crystal & space group & system & experiment & method & remark & ionization potential [eV] \\
\hline
InAlS$_3$ & - & two-dimensional crystal & - & DFT-r2SCAN & - & 7.23 \\
(11$\bar{2}$0) Pb$_2$CdSTe$_2$ surface & P$\bar{3}$m1, #164 & 4.3 Å thick & - & DFT-r2SCAN & - & 5.16 \\
(11$\bar{2}$0) BeZn$_3$S$_2$Se$_2$ surface & R3m, #160 & 5.7 Å thick & - & DFT-PBEsol & - & 5.96 \\
(110) MgHfNi$_2$Bi$_2$ surface & I$\bar{4}$2d, #122 & 4.4 Å thick & - & DFT-HSE06 & - & 4.06 \\
AsP & - & sheet & - & DFT (LDA) & - & 5.97 \\
Cs2MoOCl5 & I4mm & (100) surface, 10.7 Å film & - & DFT-HSE06 & - & 6.71 \\
(010) Cs$_2$Li$_3$Br$_5$ surface & C2/m, #12 & 4.3 Å thick & - & DFT-r2SCAN & - & 6.79 \\
Bi3AsSe3 & P21/m & (010) surface, 8.4 Å film & - & DFT (LDA) & - & 4.93 \\
Sr4SbBr5 & C2/m & (010) surface, 9.2 Å film & - & DFT-r2SCAN & - & 3.85 \\
MnAg3S4 & I-42m & (100) surface, 5.6 Å film & - & DFT-HSE06 & - & 5.95 \\
Bi5SbS3Te6 & - & neutral S vacancy (site 2 of 3) in a sheet, 30-atom cell & - & HSE03 & doubtful: the cells may differ in a second way, such as a distortion that only some of them made, so their differences needn't come from the stated change & 5.22 \\
TeSe$_2$ & - & two-dimensional crystal & - & HSEsol & - & 5.76 \\
(001) barium stannate surface & C2/c, #15 & 11.0 Å thick & BaSnO3 (Pm-3m): ionisation energy 7.01 eV & DFT-r2SCAN & - & 4.83 \\
(010) BeZnTe$_2$ surface & Pmc2$_1$, #26 & 7.1 Å thick & - & mTASK & - & 5.35 \\
(001) ScGaO$_3$ surface & C2/c, #15 & 7.9 Å thick & - & DFT-PBEsol & - & 6.33 \\
(11$\bar{2}$0) scandium(III) telluride surface & R$\bar{3}$, #148 & 14.1 Å thick & - & optB86b-vdW & - & 5.54 \\